{"formula": "α-cristobalite SiO2(101) with 4.9 single Si-OH groups per nm²", "case": "reaction O-SiH2(SiH3)* + O3 → O-SiH(SiH3)(OOOH)* (oxidant's insertion; following O-H* + Si3H8 → O-SiH2(SiH3)* + SiH4; the grafted Si is bonded to one O of the surface), surface cell area 1.63 nm²", "xc": "r²SCAN+rVV10", "remark": "not checked against measurements; one determinant describes ozone poorly", "forward reaction barrier from the adsorbed state [eV]": 0.22, "ETS − E(separated reactants) [eV]": -0.18, "activation energy for the back reaction [eV]": 3.56, "overall activation energy, largest rise from any state to a later one [eV]": 0.22}
{"formula": "hydroxylated α-Al2O3(0001) slab carrying 15.3 bridging OH groups per square nanometre", "case": "reaction O-H* + AsCl3 → O-AsCl2* + HCl (first ligand exchange), 1.37 nm² surface cell", "xc": "HSE06-D3(BJ)//r²SCAN+rVV10", "remark": "r2SCAN+rVV10 missed its lab check on barriers", "barrier height ΔE‡ referenced to the adsorbed reactant state [eV]": 0.42, "barrier height measured from the separated reactants [eV]": -0.53, "reverse activation energy relative to the adsorbed products [eV]": 0.51, "effective barrier with desorption included (largest climb from any state to a later one along the reaction path) [eV]": 0.55}
{"formula": "H/Si(001)-(2×1) with unrebonded SB-type steps", "case": "reaction Si3H8(g) + H* → SiH3* + Si2H6(g) (exchange with a surface group; the molecule's Si atom gives one of its own H atoms to the leaving group, and takes the surface's) at a surface Si atom at a step's edge, surface cell area 4.73 nm²", "xc": "ωB97M-V//r²SCAN+rVV10", "remark": "not checked against measurements", "forward barrier, highest climb from a minimum to a saddle point [eV]": 1.74, "reverse barrier (largest rise from a minimum to a saddle) [eV]": 1.74}
{"formula": "clean Ge(111) 2×2 surface with Ge adatoms", "case": "reaction Si3H8(g) → Si2H5* + SiH3* (dissociative adsorption; Si2H5 goes to the Ge rest atom and SiH3 to the Ge adatom) at an adatom and the nearest rest atom (bare Ge and bare Ge), surface cell area 1.66 nm²", "xc": "rev-vdW-DF2//r²SCAN+rVV10", "remark": "r2SCAN+rVV10 missed its lab check on barriers", "forward reaction barrier from the adsorbed state [eV]": 0.80, "ETS − E(separated reactants) [eV]": 0.34, "activation energy for the back reaction [eV]": 1.44, "overall activation energy, largest rise from any state to a later one [eV]": 0.80}